{"formula": "an isolated pair of neutral Nb and I atoms", "case": "lowest electronic state found, spin-unrestricted", "xc": "scalar-relativistic r²SCAN", "⟨S²⟩ value at R = 0.35 Å": 2.01, "⟨S²⟩ value at R = 0.4 Å": 2.01, "⟨S²⟩ value at R = 0.45 Å": 2.04, "⟨S²⟩ value at R = 0.5 Å": 12.02, "⟨S²⟩ value at R = 0.6 Å": 1.03, "⟨S²⟩ value at R = 0.7 Å": 0.00}
{"formula": "amorphous SiBCN containing 8 atomic percent hydrogen (modeled as Si₂₈B₂₄N₅₄C₈H₁₀)", "case": "one triplet O2 molecule, at the bottleneck of one simulation cell, in a ring of 2 Si, 5 B, 2 C and 5 N atoms, centered 1.31 Å from the nearest atom of the unperturbed glass, shortest contact O–H 1.96 Å", "xc": "transition-state theory on r²SCAN+rVV10", "remark": "not checked against measurements; the glass is a bond-switching model; the search can miss sites where the gas takes an electron or reacts; for the intact gas, which may also react with the glass; uncertain by an order of magnitude or more; a real film may be far more permeable", "base-10 logarithm of the gas permeability of that cell in mol/(m·s·Pa) at 200 °C in the dilute limit": -30.4, "base-10 logarithm of the gas permeability of that cell in mol/(m·s·Pa) at 400 °C in the dilute limit": -25.9}
{"formula": "MoOBr adsorbed on Mo(110)", "xc": "RPBE//rev-vdW-DF2", "remark": "the same calculation in rev-vdW-DF2 missed its lab check on binding energies", "Gibbs adsorption energy within the harmonic approximation at 200 °C and 10 Pa [eV]": -3.12, "Gibbs adsorption energy within the harmonic approximation at 300 °C and 10 Pa [eV]": -2.82, "Gibbs adsorption energy within the harmonic approximation at 400 °C and 10 Pa [eV]": -2.53}
{"formula": "wurtzite GaN with B on 8.33% of the cation sites", "case": "(0001) film at +3% biaxial strain, one quasi-random Ga44B4N48 cell, uniform polarization reversal through the layered hexagonal structure", "xc": "DFT (r2SCAN)", "remark": "the same calculation in r2SCAN+rVV10 missed its lab check; real films switch at far lower fields", "intrinsic coercive field from the maximum slope of the switching path, forward [MV/cm]": 34.7, "intrinsic Ec from the steepest slope of the path (backward) [MV/cm]": 34.7}
{"formula": "c-silicon", "case": "As–vacancy pair (V_{Si}–As_{Si}), ground-state configuration in each charge state", "xc": "HSEsol", "minimum eigenvalue of the elastic dipole tensor P(q = +1), electron chemical potential at the VBM (positive for a defect that expands the host) [eV]": -19.6, "intermediate principal value of the elastic dipole tensor (positive = expansive) for charge state +1, Fermi level at the VBM [eV]": -8.7, "highest elastic dipole principal value for the defect with charge +1, Fermi level at the top of the valence band (expansion positive) [eV]": 2.8}
{"formula": "clean Si(001)-2×1, strained by −3.0% in its plane", "case": "reaction Sb (adatom) + Si (top layer) → Sb (top layer) + Si (adatom) (incorporation of an adatom), A_cell = 2.22 nm²", "xc": "r²SCAN+rVV10", "mean length of the Sb atom's bonds to the host (as an adatom) [Å]": 2.61, "mean length of the Sb atom's bonds to the host (in the top layer) [Å]": 2.61}
{"formula": "rearranged form of bare monoclinic HfO2(001), after adsorbing 17.1 HF per nm²", "case": "reaction HF(g) → HF(surface, split or whole), 1.05 nm² cell", "xc": "r²SCAN+rVV10", "remark": "not checked against measurements; a rebuilt layer, which a real surface needn't reach", "average reaction energy from zero to this coverage [eV]": -1.55, "mean reaction energy between 11.4 nm⁻² and this coverage [eV]": -0.96}
{"formula": "isolated Cu adatom on one pseudomorphic Cu layer grown on Ta(110)", "xc": "DFT (PBEsol)", "remark": "the same calculation in r2SCAN+rVV10 missed its lab check on metal adatoms; the adatom is metastable, as it's lower once it enters or rearranges the surface; the adatom is partly embedded, or the surface buckles under it; the added element's arrangement is assumed", "Ead, free-atom reference (negative for exothermic adsorption) [eV]": -4.007}